DFT results

PBE predicts that triclinic Re$_{3}$Te$_{2}$Se$_{2}$Br [P$\bar{1}$] has an average electron effective mass of 1.05 m_e. PBE predicts that orthorhombic SrMgC$_{2}$O$_{6}$ [Pmc2$_{1}$] has a hole effective mass m$_{h}$* harmonically averaged over directions of 2.520 m_e, an arithmetic mean of the Voigt and Reuss shear moduli of 24.16 GPa, a Hill Young's modulus E$_{H}$ of 64.42 GPa, a maximum phonon frequency at Γ (simulation cell) of 1576 cm-1, a Poisson's ratio (Voigt–Reuss–Hill average) of 0.334 and a polycrystalline P-wave velocity of 5.415 km s⁻¹. PBEsol gives the (001) surface of rock-salt LuBi [Fm-3m] (12.3 Å film) a surface energy σ of 0.58 J/m2. PBEsol gives Rb substituting for Ba in BaPtSi3 [I4mm] (1 in 5) a D(E) averaged from about 0.4 eV below to about 0.4 eV above E$_{F}$ of 0.323 states/eV per atom. optB88-vdW predicts that N substituting for O (6-fold site) in Sr2HfRuO6 [I4/m] (16.7% N) has a D(E) averaged from about 0.4 eV below to about 0.4 eV above E$_{F}$ of 0.370 states/eV per atom, a spin polarization around the Fermi energy of 12.93 %, a net spin magnetic moment per cell of 2.016 μB and a largest on-site spin moment of 1.118 μB. PBE gives orthorhombic TiVSi$_{4}$ [F222] a D(E) averaged from about 0.2 eV below to about 0.2 eV above E$_{F}$ of 0.328 states/eV per atom. PBE gives rhombohedral InGaNAs [R3m] a unit cell dimension a of 3.812 angstrom, a lattice parameter c of 18.77 angstrom, a ρ$_{calc}$ of 5.768 g/cc, an average distance from each atom to its closest neighbor of 2.158 angstrom and a minimum nearest-neighbour distance of 1.964 angstrom. PBEsol predicts that monoclinic AlIn$_{3}$P$_{2}$Sb$_{2}$ [Cm] (remark: doubtful: it includes the strain energy of another functional's geometry) has a mixing energy relative to In$_{2}$PSb and Al$_{2}$PSb in the Cm structure of 9.502 meV/atom.